crystal  symmetry  system  theory  remark  result
4H-SiC  P63mc  interstitial C next to interstitial O, 4H polytype, charge 0, C1 symmetry, local vibrational mode: the 4th highest of 6  r²SCAN  may lie within the host's longitudinal optical band  fraction of the mode's kinetic energy on a nearby C atom 0.21; kinetic energy distribution (KED) fraction for one carbon atom 1.48 Å from the defect's oxygen 0.17; fractional contribution to the mode kinetic energy from one C neighbor 1.52 Å from the defect's C 0.15; mode kinetic energy fraction on the defect C 0.12; kinetic energy distribution (KED) fraction for one silicon atom 1.72 Å from the defect's carbon 0.08
the gas-phase dissociation YFCl2 → YCl2 + F  -  -  r²SCAN-D4//ωB97X-D3(BJ)  not checked against measurements  BDE at 0 K 6.79 eV
electron-induced dipolar dissociation of gaseous IrO<sub>2</sub>H into O⁻ and Ir(O)H⁺  -  -  CCSD(T)//ωB97X-D3(BJ)  not checked against measurements; some of this molecule's thresholds have a large triples correction  thermodynamic threshold (T = 0 K) 14.10 eV
hexafluoroacetylacetone (enol) adsorbed on diamond(100)-(2×1), with one H on each dimer atom  -  intact molecule, surface coverage 0.99 nm^-2  RPBE-D3//r²SCAN+rVV10  not checked against measurements  energy of adsorption, negative when adsorption is favorable -0.39 eV
wurtzite ZnS with Ca on 16.7% of the cation sites  -  stress-free, one quasi-random Zn40Ca8S48 cell  DFT-LDA  the same calculation in HSE06 missed its lab check  theoretical band gap (counting any defect levels) 2.21 eV
reaction of the adsorbed tetramethylethylenediamine complex Ni(tmeda)Cl<sub>2</sub> with adsorbed AlH<sub>2</sub> to yield the adsorbates Ni(tmeda)Cl and AlH<sub>2</sub>Cl on NiAl(110) terminated by aluminum and nickel  -  tmeda: tetramethylethylenediamine  RPBE//rev-vdW-DF2  the saddle is only one stage's, and another may be higher; DFT didn't follow the whole path  ΔE‡ from the separately adsorbed reactants 0.16 eV
amorphous InGaZnO_x (In/Ga/Zn molar ratio 2/1/3)  -  O atom (bonded to 2 In and 1 Zn at 1.97 to 2.10 Å), pristine structure from quench run 2  r²SCAN  such values missed their lab check; a learned potential made the glass  nuclear quadrupole coupling constant C_Q of ¹⁷O -4.41 MHz; quadrupole asymmetry parameter η 0.81
N_O defect in a-Ga-Zn-O (Ga/Zn = 5/1)  -  at an O site with original Ga–O bond lengths of 1.81, 1.87 and 1.96 Å  r²SCAN  a learned potential made the glass; not checked against measurements, and a related check on crystals missed; a single hole may be bound too weakly; one site in one model  effective U of the defect 0.13 eV
ZrO2  Pca21  Ti on Zr's site, with the pure elements as reservoirs  rev-vdW-DF2 with HSE06 band edges  not checked against measurements  E<sub>form</sub> (E<sub>F</sub> at midgap) 1.64 eV; lowest-formation-energy charge state at midgap 0.00 e
slab model of the orthorhombic Pca21 Hf<sub>0.5</sub>Zr<sub>0.5</sub>O<sub>2</sub> (010) surface (free-standing, 6 cation layers)  -  polar direction c, Hf/Zr/Hf/Zr plane sequence, each surface loses 1 O per 27 Å² cell and gains 2 Cl per O lost  HSE06 on r²SCAN+rVV10 geometries  not checked against measurements; the k-mesh can miss a band edge  EA (bulk band edge, mean of both faces) 3.95 eV
Ti(CH3CH(CH3)O)4 adsorbed on Al-terminated Al3Ti(110) precovered with 5.9 CH3 per nm²  -  supercell area of 1.87 nm²  rev-vdW-DF2  an adsorbed state may be short-lived  longest C–C bond in the adsorbed species 1.53 angstrom; longest Ti-O bond length in the adsorbate 1.82 angstrom; internal C-O bond length of the adsorbate 1.42 angstrom
diamond cubic Si  Fd-3m, #227  cadmium interstitial defect (Cd<sub>i</sub>), spin-polarized, total moment 1 μB at charge state +1 and 0 μB at charge state 0, not the lowest-energy structure but a metastable one at charge state 0  DD-r²SCAN  one charge is never the lowest (negative U); such barriers missed their lab check, and real ones can be far lower  Marcus barrier for electron capture in charge state +1 2.41 eV